DFT results

- wurtzite ZnS with Ca on 41.7% of the cation sites, stress-free, one quasi-random Zn28Ca20S48 cell: r2SCAN meta-GGA (remark: not checked against measurements) c-axis longitudinal acoustic velocity with piezoelectric stiffening 4.91 km s⁻¹
- wurtzite Zn0.67Mg0.33O with Si on 2.08% of the cation sites and compensating vacancies on 2.08% of the cation sites, stress-free, one quasi-random Zn30Mg16SiO48 cell: r2SCAN+rVV10 (remark: not checked against measurements) c-axis longitudinal acoustic velocity with piezoelectric stiffening 6.70 km s⁻¹